am-HfO2 with 6.7 F per nm² of surface, reaction Hf(NMe2)* + 3 F* → Hf vacancy + HfF3(NMe2)(g) at a top Hf atom (originally bonded to 5 F and 1 O), 1.19 nm² surface cell by RPBE//r2SCAN+rVV10 (remark: not checked against measurements; one patch of a glass that a learned potential made; the surface is metastable, as it has a lower form) → desorption energy of the etch product 1.34 eV
BaTaSe3 [P63/mmc], r2SCAN-relaxed structure by r2SCAN + Boltzmann transport with a constant mean free path (remark: this method missed its lab check; without dispersion, so weakly bound layers or chains may lie too far apart; so anisotropic that a polycrystal's value can lie far from the mean) → apparent carrier density from the size of the mean Hall coefficient at 295 K 0.238 ×10²² cm⁻³, Hall mobility at 295 K per nm of mean free path 5.28 cm²/(V s)
Cl-atom loss on electron ionization of gaseous PCl2(SH) (products: PCl(SH)⁺ + Cl + 2 e⁻) by PBE0-D3(BJ)//ωB97X-D3(BJ) (remark: not checked against measurements) → thermochemical threshold energy at 0 K 11.22 eV
bare Mo(110), reaction Al(iBu)3 → Al(iBu)2* + iBu* (Al(iBu)3 = triisobutylaluminium), 1.54 nm² cell by optB88-vdW//r2SCAN+rVV10 (remark: r2SCAN+rVV10 missed its lab check on barriers) → activation barrier (from the adsorbed state) 0.04 eV, transition-state energy (relative to the separated reactants) -2.54 eV